[r²SCAN+rVV10] Al0.67Sc0.33N, layered hexagonal, buckling suppressed by constraint, La dopant on 4.17% of cation sites, stress-free, one quasi-random Al30Sc16La2N48 cell (remark: not checked against measurements): lattice constant a = 3.465 Å, lattice constant c = 4.376 Å
[PBEsol] (111) SrTiO3/CaTiO3 perovskite SL, 1 and 1 cation planes in turn, stress-free, space group Pmn21, pseudocubic axes a ≤ b ≤ c (remark: not checked against measurements): lattice constant a = 3.842 Å, lattice constant b = 3.856 Å, lattice constant c = 3.856 Å, volume per formula unit = 57.12 Å³, mean bond angle at the anions that join octahedra = 160.5 degrees, largest deviation of a cell angle from 90° = 0.2 degrees
[r²SCAN] Al0.75Sc0.25N, layered hexagonal, buckling suppressed by constraint, Ga dopant on 16.7% of cation sites, clamped to the wurtzite phase's (0001) plane at -1% biaxial strain, one quasi-random Al28Sc12Ga8N48 cell (remark: not checked against measurements): lattice constant a = 3.199 Å, lattice constant c = 4.647 Å
[HSE06] polar orthorhombic Hf0.25Zr0.75O2 (S.G. 29, Pca21), 1.56% O site vacancies, uncompensated, stress-free, one quasi-random Zr24Hf8O63 cell (remark: not checked against measurements): lattice constant a = 5.260 Å, lattice constant b = 5.052 Å, lattice constant c = 5.070 Å